Calculated properties

When C on Si's site near the interface of nitrided SiO2 on the polar faces of 4H-SiC (1.1 Å into the 4H-SiC from interface 2, the C face, (000-1), of 4H-SiC against nitrided SiO2, at a site bonded to 2 C + 2 N) is calculated with hybrid DFT (HSE06) (remark: one site in one model; one charge is only metastable; its depth differs with its charge; this method missed its lab check; includes rebonding), the E_opt(-4 → -3) above EV of 4H-SiC is 2.95 eV, the energy gained by relaxing the defect in charge state -3 from the geometry of charge state -4 is 0.94 eV and the mass-weighted displacement ΔQ between charge states -3 and -4 is 1.6 amu^½ Å.